Calculated properties

Cu3AgCd2Si2Se8 [C2]; hybrid DFT (HSE06); heat of formation: -0.51 eV/atom
BeCdHgTe3 [Cm]; PET-MAD-S 1.6 (machine-learned potential); heat of formation: -0.41 eV/atom
Cu2HgAl2S5 [Cm]; DFT-PBEsol; heat of formation: -0.69 eV/atom
Ge3Se4 [C2/m]; hybrid DFT (HSE06) (remark: doubtful: it includes the strain energy of another functional's geometry); heat of formation: -0.12 eV/atom